- Al$_{5}$As$_{5}$GaSe (P1, triclinic): PET-OMat-S (machine-learned potential) (remark: without LO-TO splitting) highest Γ-point phonon frequency 290 cm-1
- Li-Nb-Rh-In compound LiNbRhIn (F$\bar{4}$3m, cubic), using the LiNbRhAl cell parameters: MS0 calculated E$_{g}$^dir 1.196 eV
- SrTi3O7 (P21/m), -2% uniaxial strain along [100]: r2SCANh calculated E$_{g}$^dir 4.048 eV
- Ta-V-Mn compound Ta$_{4}$VMn$_{5}$ (P4/mmm, tetragonal): HSE06 lowest ω$_{opt}$(Γ) (< 0 if imaginary) 60.13 cm-1
- As$_{2}$Ba$_{3}$S$_{8}$ (P$\bar{3}$m1, trigonal), (0001)-plane biaxial strain: +1.5%, cell clamped out of plane: mBJ electron effective mass 0.51 m₀
- sodium silver thallium fluoride (Na$_{2}$AgTlF$_{6}$) (R3, rhombohedral), at p = 5 GPa: DD-RSH-CAM calculated E$_{g}$^dir 5.673 eV
- calcium copper oxide (CaCuO$_{2}$) (Cmmm, orthorhombic), uniaxially strained by +1% along [001]: r2SCAN+D3(BJ) near-Fermi-level density of states (DOS, window half-width ≈ 0.2 eV) 0.272 states/eV per atom
- MgS$_{3}$TeZn$_{3}$ (P3m1, trigonal), +2.25% shear deformation between [0001] and [1$\bar{1}$00]: PBEsol hole conductivity effective mass (directional harmonic mean) 0.290 m₀, strain energy 0.647 meV per atom, shear stress τ 0.409 GPa
- Hf$_{2}$S$_{2}$SeTe (Cm, monoclinic), Cm ordering, 30% unlike pairs: r2SCAN+rVV10 (remark: doubtful: a label or description may not fit the structure that was computed) ΔE relative to the Pm ordered structure (60% unlike pairs) -5.758 meV per atom
- Cu-Fe-Bi compound CuFeBi (P4/nmm, tetragonal), uniaxially strained by -0.8% along [001]: PBEsol+SOC calculated VBM–CBM gap 0.00 eV
- Pt (R-3m), -2% biaxial strain in the (0001) plane: r2SCAN near-Fermi-level density of states (DOS, window half-width ≈ 0.2 eV) 1.421 states/eV per atom, average band velocity magnitude at E$_{F}$ 4.581 10⁵ m/s, strain energy 17.45 meV per atom, direction-averaged in-plane stress σ$_{ip}$ (positive for tension) -10.06 GPa
- V-Ta compound V$_{5}$Ta (P$\bar{6}$2m, hexagonal): RPA@r2SCAN formation energy from the elements 0.28 eV atom⁻¹
- AlInNSb (Pmc2$_{1}$, orthorhombic): r2SCAN formation energy from the elements -0.26 eV atom⁻¹
- SrHOCl (P63mc), +2.25% biaxial strain in the (11-20) plane: mBJ electron effective mass 0.51 m₀
- lanthanum iron gallium sulfide (La$_{3}$FeGaS$_{7}$) (P6$_{3}$, hexagonal), ferromagnetic: r2SCAN net magnetization 0.33 μB/atom
- B$_{2}$InN$_{2}$P (P3m1, trigonal): r2SCAN formation energy from the elements -0.06 eV atom⁻¹